Calculated properties

crystal & symmetry & case & functional & 50% quantile of the κ_L-weighted phonon frequency distribution for a 100 nm grain size [cm⁻¹] & 90% quantile of the κ_L-weighted phonon frequency distribution for a 100 nm grain size [cm⁻¹] \\
\hline
K2NaInP2 & Ibam & for T = 300 K & r2SCAN+rVV10 & 51 & 145 \\
Zr5Te6 & P-3m1 & for T = 300 K & r2SCAN+rVV10 & 50 & 112 \\
B2AsP & P-4m2 & for T = 300 K & r²SCAN & 201 & 337 \\
Si5O(PO4)6 & R-3 & for T = 600 K & r²SCAN & 87 & 397 \\
CuC4N2H4Cl2 & C2/m & for T = 300 K & r2SCAN+rVV10 & 63 & 236 \\
HfVBr6 & P-31m & for T = 600 K & r2SCAN+U+rVV10 & 36 & 99 \\
ordered In2.5Ga0.5S4 & I-4 & for T = 300 K & r²SCAN & 38 & 140 \\
ordered Hg0.5Cd0.5Se & P-4m2 & for T = 300 K & r2SCAN+rVV10 & 43 & 101 \\
ZnGaAlO4 & Imma & for T = 300 K & r²SCAN & 108 & 309 \\
LaSiP3 & P21/c & at 300 K & r²SCAN & 63 & 176 \\
BaTb2NiO5 & Immm & at 300 K & r2SCAN+U & 77 & 296 \\
Zn2SiF8 & C2/m & at 300 K & r²SCAN & 74 & 218 \\